[transition-state theory on HSE06-D3(BJ)//r2SCAN+rVV10] α-cristobalite SiO2(101) slab with 4.9 single Si–OH groups per square nanometer of surface, reaction O-SiHCl2* + H2O2 → O-SiHCl(OOH)* + HCl (co-reactant's ligand exchange; following O-H* + SiHCl3 → O-SiHCl2* + HCl; the grafted Si is bonded to one O of the surface), 1.63 nm² cell (remark: r2SCAN+rVV10 missed its lab check on barriers; a higher saddle may lie on the way): log_10 r for barrier crossing from the gas phase (r in s⁻¹ per unoccupied site, p = 1 Torr, T = 100 °C) = -0.7, log_10 r for barrier crossing from the gas phase (r in s⁻¹ per unoccupied site, p = 1 Torr, T = 200 °C) = -0.7, log_10 r for barrier crossing from the gas phase (r in s⁻¹ per unoccupied site, p = 1 Torr, T = 300 °C) = -0.6, log_10 r for barrier crossing from the gas phase (r in s⁻¹ per unoccupied site, p = 1 Torr, T = 400 °C) = -0.6, log10(kf/s⁻¹) at 100 °C starting from the adsorbed pre-reaction complex = 3.4, log10(kf/s⁻¹) at 200 °C starting from the adsorbed pre-reaction complex = 5.0